Simulation summary

formula & case & method & remark & result \\
\hline
SrTiO₃-based perovskite alloy with 4 Ba on the Sr sublattice and 4 Zr on the Ti sublattice per 8 formula units & SG P1, 1 SQS cell, unstressed & r²SCAN+rVV10 & not checked against measurements & mean Zr–X distance (X = bonded atom) 2.081 Å; length of the shortest bond to any zirconium atom 2.026 Å; Zr effective coordination number 5.9; largest deviation of Zr from its ideal lattice site 0.06 Å; largest deviation of O from its ideal lattice site 0.42 Å \\
t-phase Hf₀.₅Zr₀.₅O₂ (space group P42/nmc) with 6.25 cation% Y and 6.25 cation% Ta & coherent with the (001) plane of the polar phase at -2% biaxial strain, in its own most stable orientation, one SQS supercell (Hf₁₄Zr₁₄Y₂Ta₂O₆₄) & r²SCAN+rVV10 & - & average length of bonds to Zr 2.147 Å \\